HfTi5N5 (P-1, no. 2), N-site O (site 1 of 3), 1 in 15 by DFT-r2SCAN -> substitution energy E_sub -1.58 eV
Sc2Hf3NbN6 (C2/m), neutral Sc-on-Hf antisite (site 2 of 2), 36-atom cell, from the pure elements by PET-OMAD-S (machine-learned potential) -> E_f -0.48 eV
In6AlP7 (Cm, no. 8), neutral vacancy on the P sublattice (site 4 of 4), 28-atom cell, from the pure elements by MACE-MPA-0 (machine-learned potential) -> E_f 2.42 eV
moganite (SiO2) (C2/c), Zn substituting for Si (site 2 of 2), 1 in 18 by DFT-r2SCAN -> net μ_spin per cell 2 μB, maximum spin magnetic moment on a single atom 0.405 μB
chalcopyrite cadmium tin diphosphide, Cd-site Ag, 1 in 8 by DFT (LDA) -> substitution energy E_sub 0.97 eV
barium cadmium diphosphate (P-1, no. 2), Ba-site Ca, 1 in 4 by DFT-r2SCAN -> length of lattice vector a 5.681 Å, length of lattice vector b 6.977 Å, c-axis lattice parameter 7.552 Å, avg. dopant–NN distance (10 neighbors) 2.752 Å, change in average atomic volume -2.206 %
MoVSe4 (Pmma), neutral Se-on-V antisite, 24-atom cell, from the pure elements by TM (remark: doubtful: it includes the strain energy of another functional's geometry) -> E_f 3.86 eV
ordered InP0.8Sb0.2 (I-4m2, no. 119), P-site S (site 2 of 2), 25% S by DFT-r2SCAN -> length of lattice vector a 4.359 Å, c-axis lattice parameter 29.72 Å, avg. dopant–NN distance (4 neighbors) 2.633 Å, change in average atomic volume 2.805 %
Ba2LaRuO6 (P-1), Mg substituting for La, 1 in 4 by DFT-HSE06 (remark: not the ground state) -> computed largest eigenvalue gap in the neighborhood of the Fermi level 1.424 eV, computed energy gap between occupied and unoccupied states 0.000 eV, net μ_spin per cell 11 μB
Mg3Rh2Zn4(100) slab (C2/m, no. 12), 12.5 Å film by DFT-HSE06 -> average DOS within approximately ±0.2 eV of the Fermi level 0.257 states/eV per atom
Bi3Se4 (R-3m), Ti substituting for Bi (site 1 of 2), 1 in 12 by DFT (LDA) (remark: doubtful: it includes the strain energy of another functional's geometry) -> substitution energy E_sub -0.82 eV
wurtzite MgTe (P63mc), Ir substituting for Mg, 6.25% Ir by DFT-r2SCAN -> computed energy gap between occupied and unoccupied states 1.062 eV
Sn2Ge3Si7 (Pm), C substituting for Ge (site 2 of 3), 1 in 6 by BEEF-vdW (remark: doubtful: it includes the strain energy of another functional's geometry) -> substitution energy E_sub 1.93 eV
Sr3CaAl8 (P3m1), neutral Sr vacancy (next to 12 Al and 4 Sr), 36-atom cell by BEEF-vdW -> average DOS within approximately ±0.4 eV of the Fermi level 0.503 states/eV per atom
RbKAgP (Amm2), neutral P-on-Ag antisite, 32-atom cell, from the pure elements by DFT-HSE06 (remark: doubtful: it includes the strain energy of another functional's geometry) -> E_f 0.87 eV
Sr2PtZn (Amm2) by DFT-r2SCAN -> length of lattice vector a 4.457 Å, length of lattice vector b 4.517 Å, c-axis lattice parameter 11.38 Å, density 6.317 g/cm3, avg. NN distance rNN 2.874 Å, shortest nearest-neighbor distance 2.564 Å
K4Ta3BiO12 (Im-3m, no. 229) by PBEsol+U -> computed largest eigenvalue gap in the neighborhood of the Fermi level 0.825 eV, computed energy gap between occupied and unoccupied states 0.825 eV
HgTeCl (P-1, no. 2), ultrathin sheet, 3 layers by r2SCAN+D3(BJ) -> cleavage energy 0.41 J m-2
ordered MgBr0.5I1.5 (Pm, no. 6), ultrathin sheet, 3 layers by DFT (LDA) -> electron effective mass 0.29 m0
CrAg3S4 (I-42m), neutral Ag vacancy (site 1 of 2), 32-atom cell by rVV10 -> average DOS within approximately ±0.4 eV of the Fermi level 0.377 states/eV per atom, spin polarization around the Fermi energy 60.26 %, net μ_spin per cell 2.989 μB, maximum spin magnetic moment on a single atom 1.257 μB
ScVB4 (P6/mmm) by OFR2 -> average DOS within approximately ±0.2 eV of the Fermi level 0.203 states/eV per atom
ordered Sn0.25Si0.25Ge0.5(010) slab (Pmc21, no. 26), 21.3 Å film, hydrogen-capped by vdW-DF2 -> VBM depth below vacuum 4.42 eV
Ta2Sn2S7Se (P3m1), P substituting for S (site 1 of 7), 1 in 28 by MACE-MPA-0 (machine-learned potential) (remark: doubtful: it includes the strain energy of another functional's geometry) -> substitution energy E_sub 1.68 eV
MgBe2N2(10-11) slab (P-3m1, no. 164), 11.4 Å film by DFT-HSE06 -> conduction band minimum below the vacuum level 0.93 eV
AgCuNiSn(010) slab (Ama2, no. 40), 8.9 Å film by DFT (LDA) (remark: doubtful) -> average DOS within approximately ±0.2 eV of the Fermi level 0.521 states/eV per atom
Mg2Pd5Al(100) slab (Pbam, no. 55), 13.5 Å film by PET-OMat-S (machine-learned potential) -> surface energy σ 1.36 J m-2
CuSbS (Pnma), (010) surface, 7.9 Å film by DFT-HSE06 -> computed VBM–CBM gap 0.00 eV
Zn5SSe2Te2 (I-4m2, no. 119) by DFT-PBEsol -> computed largest eigenvalue gap in the neighborhood of the Fermi level 1.028 eV, computed energy gap between occupied and unoccupied states 1.028 eV
Cu9Zn2Ge (P4/mmm, no. 123), Zn-site Cd, 1 in 8 by HISS -> average DOS within approximately ±0.4 eV of the Fermi level 0.203 states/eV per atom
RaAg2SnSe4 (I222, no. 23), neutral vacancy on the Ra sublattice, 32-atom cell, from the pure elements by DFT-r2SCAN -> E_f 6.21 eV
Ta4VGe3(100) slab (I4/mcm, no. 140), 10.0 Å film by DFT-PBEsol -> vacuum work function 4.52 eV
Y2InP (R-3m), (11-20) surface, 3.9 Å film by WC -> vacuum work function 3.29 eV